DFT results

Compound & Case & Functional & Remark & Result \\
\hline
SiMe3Cl adsorbed on AlN(0001), with NH2 on three in four of the top Al atoms and NH3 on the rest & adsorbed without dissociation, 1.00/nm² & r2SCAN+rVV10 & the slab has an unscreened polarization field & shortest nonbonded distance from Cl of the adsorbed species to H of the substrate surface 2.82 Å; largest change in silicon-chlorine bond length on adsorption 0.013 Å \\
SiMe3Cl adsorbed on Si(111), with one H on each top Si atom & coverage 0.87 per nm², intact & r2SCAN+rVV10 & - & shortest nonbonded distance from Cl of the adsorbed species to H of the substrate surface 3.10 Å \\